Simulation summary

We ran r²SCAN, against HSE06's band edges on interstitial H in Bi14Mo5O36 (space group C2) and found that its acceptor level above the VBM is 2.84 eV and its formation energy of H_i⁺ at the VBM relative to H2 gas is -1.51 eV. When Li incorporated on the Be sublattice in BeZnSi2As4 (space group I-4) is calculated with a hydrogen-like model (on r²SCAN's band mass) (remark: a hydrogen-like estimate), the acceptor level above the VBM is 0.05 eV and the min(E_T − E_V, E_C − E_T) for the deepest defect level is 0.05 eV. We ran r²SCAN, against HSE06's band edges on Cu incorporated on the Bi sublattice in Bi14O20(SO4) (space group Cm) and found that its acceptor level above the VBM is 1.52 eV and its min(E_T − E_V, E_C − E_T) for the deepest defect level is 1.52 eV. When Zn incorporated on the In sublattice in ordered InAs0.25P0.75 (space group Amm2) is calculated with a hydrogen-like model (on r²SCAN's band mass) (remark: a hydrogen-like estimate), the acceptor level above the VBM is 0.02 eV and the min(E_T − E_V, E_C − E_T) for the deepest defect level is 0.02 eV. When Na incorporated on the Mg sublattice in MgTiN2 (space group R-3m) is calculated with a hydrogen-like model (on r²SCAN's band mass) (remark: a hydrogen-like estimate), the acceptor level above the VBM is 0.00 eV and the min(E_T − E_V, E_C − E_T) for the deepest defect level is 0.00 eV. We ran a hydrogen-like model (on r²SCAN+rVV10's band mass) on Zn incorporated on the Al sublattice in Al2GeTe (space group I-42d) (remark: a hydrogen-like estimate) and found that its acceptor level above the VBM is 0.04 eV and its min(E_T − E_V, E_C − E_T) for the deepest defect level is 0.04 eV. We ran r²SCAN+rVV10, against HSE06's band edges on As on Te's site in MgZn4Te5 (space group P3m1) and found that its acceptor level above the VBM is 0.60 eV, its min(E_T − E_V, E_C − E_T) for the deepest defect level is 0.60 eV, its defect luminescence band maximum is 1.28 eV and its classical carrier capture barrier ΔE_b is 0.99 eV. We ran r²SCAN+rVV10, against HSE06's band edges on In incorporated on the Ge sublattice in Ag2MgGeSe4 (space group I-4) and found that its acceptor level above the VBM is 0.15 eV and its min(E_T − E_V, E_C − E_T) for the deepest defect level is 0.15 eV. We ran r²SCAN, against HSE06's band edges on Na incorporated on the Be sublattice in BeSnAsP (space group Cc) and found that its acceptor level above the VBM is 0.27 eV and its min(E_T − E_V, E_C − E_T) for the deepest defect level is 0.27 eV. We ran r²SCAN, against HSE06's band edges on In incorporated on the Ti sublattice in BaSr3Ti4O12 (space group I4mm) and found that its acceptor level above the VBM is 0.20 eV, its min(E_T − E_V, E_C − E_T) for the deepest defect level is 0.20 eV, its defect luminescence band maximum is 2.30 eV and its classical carrier capture barrier ΔE_b is 1.56 eV. We ran r²SCAN, against HSE06's band edges on P incorporated on the S sublattice in Cu2CdGeSe2S2 (space group C2) and found that its acceptor level above the VBM is 0.08 eV and its min(E_T − E_V, E_C − E_T) for the deepest defect level is 0.08 eV. We ran r²SCAN+rVV10, against HSE06's band edges on Sb incorporated on the Te sublattice in Cd2ZnTe3 (space group Cc) and found that its acceptor level above the VBM is 0.47 eV and its min(E_T − E_V, E_C − E_T) for the deepest defect level is 0.47 eV.